GeSb2Se4, two-dimensional crystal, -0.75% in-plane biaxial strain by DFT (LDA) (remark: doubtful) => E_vac − E_VBM 4.79 eV
SnSSe, sheet by DFT (r2SCAN) => E_vac − E_VBM 6.44 eV